With TASK, we obtain for an O vacancy with added H and F near the interface of monoclinic HfO2(001) on amorphous SiO2 (0.2 Å from interface 1 in m-HfO2) (remark: one site in one model; a metastable level in HSE06; includes a wider rearrangement of the stack; the same calculation in HSE06 missed its lab check) a (+2/+1) charge transition level above the VBM of monoclinic HfO2 of 4.70 eV, a (0/-1) charge transition level above the VBM of monoclinic HfO2 of 5.01 eV and a (-1/-2) charge transition level above the VBM of monoclinic HfO2 of 5.04 eV.